Compound	Space group	System	Theory	Remark	Result
zinc-blende SiGe	F-43m	interstitial H next to interstitial H, an ordered alloy, charge 0, C2v symmetry, local vibrational mode: the 4th highest of 4, mainly a rattling of the whole H2 molecule	r2SCAN	-	share of the mode's kinetic energy (on one of the defect's two H) 0.49; share of the mode's kinetic energy (on the other of the defect's two H) 0.48; angle of the motion from a ⟨110⟩ direction (for one of the defect's two H) 5 degrees
single gallium solute atom on a substitutional site 2.2 Å below the (110) surface of tantalum	-	-	BEEF-vdW on rescaled rev-vdW-DF2 geometries	the same calculation in rev-vdW-DF2 missed its lab check on pure metals	substitution energy (Ga taken from gaseous GaH3 minus 3/2 H2, Ta returned to solid Ta) -1.20 eV; segregation energy (from the like site 4.6 Å deep, negative if this site is favored) 0.33 eV
isolated neutral Fe–Sb atom pair	-	zero of energy at infinitely separated atoms, lowest electronic state obtained	scalar-relativistic PBE0	not checked against measurements	interaction energy (0.7 Å apart) 631.8 eV; interaction energy (0.8 Å apart) 389.9 eV; interaction energy (0.9 Å apart) 249.8 eV; interaction energy (1 Å apart) 161.4 eV; interaction energy (1.1 Å apart) 103.4 eV; interaction energy (1.2 Å apart) 66.79 eV
Pt(CH3)(CO)* → Pt(CH3)* + CO* on Si-terminated PtSi(011) (b < a < c)	-	-	harmonic transition-state theory on rev-vdW-DF2	this method missed its lab check on barriers	log10 of the backward rate constant in s⁻¹ (300 °C, per site at unit coverages) 9.8